First-principles data

DD-r2SCAN predicts that the As_N–N_i center in GaN (μ_tot(q = +2) = 1 μB, μ_tot(q = +1) = 0 μB) (remark: it has rearranged away from the named sites; one charge is never the lowest (negative U); the pair isn't bound at some charges; such values missed their lab check) has a relaxation energy (charge +2, from the geometry of charge +1) of 0.61 eV, a Huang Rhys factor (charge +2, from the geometry of charge +1) of 15, an effective phonon energy (charge +2, along the +2/+1 configuration coordinate) of 34 meV, a relaxation energy (charge +1, from the geometry of charge +2) of 0.66 eV, a Huang Rhys factor (charge +1, from the geometry of charge +2) of 16 and an effective phonon energy (charge +1, along the +2/+1 configuration coordinate) of 35 meV. HISS predicts that the point defect C_O in alpha-Al2O3 [R-3c] (μ_tot(q = +4) = 0 μB, μ_tot(q = +3) = 1 μB) (remark: it has rearranged away from the named sites; the same atoms are lower as another defect; an unsure charge correction; such values missed their lab check) has a relaxation energy (charge +4, from the geometry of charge +3) of 1.86 eV, a Huang Rhys factor (charge +4, from the geometry of charge +3) of 29, an effective phonon energy (charge +4, along the +4/+3 configuration coordinate) of 57 meV, a relaxation energy (charge +3, from the geometry of charge +4) of 2.07 eV, a Huang Rhys factor (charge +3, from the geometry of charge +4) of 31 and an effective phonon energy (charge +3, along the +4/+3 configuration coordinate) of 62 meV.